DFT results

crystal	system	functional	remark	C_Q (e²qQ/h) of ¹⁷O [MHz]
amorphous phase of InGaZnO$_4$ (270 K/ps quench)	O atom (bonded to 2 Ga and 1 Zn at 1.81 to 1.97 Å), melt-quench model no. 4, without defects	LAK on r²SCAN geometries	such values missed their lab check; a learned potential made the glass	5.21